When adsorbed SiBr₂Cl₂ on the Mo–Si-terminated t-MoSi₂(110) surface (t = tetragonal) is calculated with optB88-vdW//rev-vdW-DF2 (remark: the same calculation in rev-vdW-DF2 missed its lab check on binding energies), the harmonic free energy of adsorption at 10 Pa (200 °C) is -1.01 eV, the harmonic free energy of adsorption at 10 Pa (300 °C) is -0.75 eV and the harmonic free energy of adsorption at 10 Pa (400 °C) is -0.50 eV. We ran r²SCAN+rVV10//rev-vdW-DF2 on SiH2Br2 adsorbed on Mo(110) (remark: the same calculation in rev-vdW-DF2 missed its lab check on binding energies; some starts fell apart, so it may be short-lived) and found that its harmonic free energy of adsorption at 10 Pa (200 °C) is -1.79 eV, its harmonic free energy of adsorption at 10 Pa (300 °C) is -1.53 eV and its harmonic free energy of adsorption at 10 Pa (400 °C) is -1.28 eV. When CO2 adsorbed on Ni/Si-terminated NiSi(010) (axes b < a < c) is calculated with optB88-vdW//rev-vdW-DF2 (remark: the same calculation in rev-vdW-DF2 missed its lab check on binding energies), the harmonic free energy of adsorption at 10 Pa (200 °C) is 0.09 eV, the harmonic free energy of adsorption at 10 Pa (300 °C) is 0.33 eV and the harmonic free energy of adsorption at 10 Pa (400 °C) is 0.56 eV. We ran rev-vdW-DF2 on HCOOH/Ru(101̄1) (remark: this method missed its lab check on binding energies) and found that its harmonic free energy of adsorption at 10 Pa (200 °C) is 0.26 eV, its harmonic free energy of adsorption at 10 Pa (300 °C) is 0.54 eV and its harmonic free energy of adsorption at 10 Pa (400 °C) is 0.81 eV. When cyclo[C(CCH2)CHCHCHCH] adsorbed on Ni-terminated δ-Ni2Si(100) (axes b < a < c) is calculated with RPBE//rev-vdW-DF2 (remark: the same calculation in rev-vdW-DF2 missed its lab check on binding energies), the harmonic free energy of adsorption at 10 Pa (200 °C) is 0.12 eV, the harmonic free energy of adsorption at 10 Pa (300 °C) is 0.42 eV and the harmonic free energy of adsorption at 10 Pa (400 °C) is 0.72 eV. When cyclic CH(CH₃)CH₂CH₂CH₂CH₂ adsorbed on the Ir(111) surface is calculated with r²SCAN+rVV10//rev-vdW-DF2 (remark: the same calculation in rev-vdW-DF2 missed its lab check on binding energies), the harmonic free energy of adsorption at 10 Pa (200 °C) is 0.20 eV, the harmonic free energy of adsorption at 10 Pa (300 °C) is 0.46 eV and the harmonic free energy of adsorption at 10 Pa (400 °C) is 0.71 eV. We ran optB88-vdW//rev-vdW-DF2 on CH₃CH₂CH₃/Al₃Sc(111) with mixed Al/Sc termination (remark: the same calculation in rev-vdW-DF2 missed its lab check on binding energies) and found that its harmonic free energy of adsorption at 10 Pa (200 °C) is 0.65 eV, its harmonic free energy of adsorption at 10 Pa (300 °C) is 0.86 eV and its harmonic free energy of adsorption at 10 Pa (400 °C) is 1.08 eV. We ran RPBE//rev-vdW-DF2 on CH₂NH/Co(0001) (remark: the same calculation in rev-vdW-DF2 missed its lab check on binding energies) and found that its harmonic free energy of adsorption at 10 Pa (200 °C) is 0.73 eV, its harmonic free energy of adsorption at 10 Pa (300 °C) is 1.00 eV and its harmonic free energy of adsorption at 10 Pa (400 °C) is 1.26 eV. When CH₂CCHCCH on the Al-terminated (001) surface of θ-phase CuAl₂ is calculated with optB88-vdW//rev-vdW-DF2 (remark: the same calculation in rev-vdW-DF2 missed its lab check on binding energies), the harmonic free energy of adsorption at 10 Pa (200 °C) is -1.94 eV, the harmonic free energy of adsorption at 10 Pa (300 °C) is -1.62 eV and the harmonic free energy of adsorption at 10 Pa (400 °C) is -1.29 eV. When CH₂CCH₂/RhAl(110) with mixed Al/Rh termination is calculated with RPBE//rev-vdW-DF2 (remark: the same calculation in rev-vdW-DF2 missed its lab check on binding energies), the harmonic free energy of adsorption at 10 Pa (200 °C) is 0.68 eV, the harmonic free energy of adsorption at 10 Pa (300 °C) is 0.95 eV and the harmonic free energy of adsorption at 10 Pa (400 °C) is 1.22 eV. We ran r²SCAN+rVV10//rev-vdW-DF2 on SiO on Si-terminated C54-TiSi₂(111) (remark: the same calculation in rev-vdW-DF2 missed its lab check on binding energies) and found that its harmonic free energy of adsorption at 10 Pa (200 °C) is -1.31 eV, its harmonic free energy of adsorption at 10 Pa (300 °C) is -1.06 eV and its harmonic free energy of adsorption at 10 Pa (400 °C) is -0.81 eV. We ran r²SCAN+rVV10//rev-vdW-DF2 on CH₃CH(CH₃)NCH₂/Ni(111) (remark: the same calculation in rev-vdW-DF2 missed its lab check on binding energies) and found that its harmonic free energy of adsorption at 10 Pa (200 °C) is -0.31 eV, its harmonic free energy of adsorption at 10 Pa (300 °C) is -0.03 eV and its harmonic free energy of adsorption at 10 Pa (400 °C) is 0.25 eV. We ran optB88-vdW//rev-vdW-DF2 on adsorbed SiCl₃OH on Si-terminated Mo₃Si(110) (remark: the same calculation in rev-vdW-DF2 missed its lab check on binding energies) and found that its harmonic free energy of adsorption at 10 Pa (200 °C) is 0.63 eV, its harmonic free energy of adsorption at 10 Pa (300 °C) is 0.88 eV and its harmonic free energy of adsorption at 10 Pa (400 °C) is 1.14 eV. We ran rev-vdW-DF2 on CO adsorbed on Si-terminated CoSi2(111) (remark: this method missed its lab check on binding energies) and found that its harmonic free energy of adsorption at 10 Pa (200 °C) is -0.35 eV, its harmonic free energy of adsorption at 10 Pa (300 °C) is -0.12 eV and its harmonic free energy of adsorption at 10 Pa (400 °C) is 0.12 eV.